Computed values

Task: estimate the r2SCAN result for migration of Ti along a Σ3 [11̄0](111) symmetric tilt grain boundary in fcc-Rh (remark: this method missed its lab check).
Answer: Arrhenius activation energy for diffusion along [11̄0], including any point-defect formation term 3.31 eV, Arrhenius activation energy for diffusion along [112̄], including any point-defect formation term 3.31 eV, activation energy in the easiest direction minus the bulk value -0.42 eV and activation energy in the easiest direction minus the bulk value, plus the segregation energy -0.51 eV

Task: estimate the PBEsol result for N diffusion along the (11-24)[1-100] symmetric tilt grain boundary in hcp Ru (remark: the same calculation in r2SCAN missed its lab check).
Answer: Arrhenius activation energy for diffusion along [11̄00], including any point-defect formation term 1.74 eV, Arrhenius activation energy for diffusion along [224̄3̄], including any point-defect formation term 1.41 eV, activation energy in the easiest direction minus the bulk value 0.35 eV and activation energy in the easiest direction minus the bulk value, plus the segregation energy -1.49 eV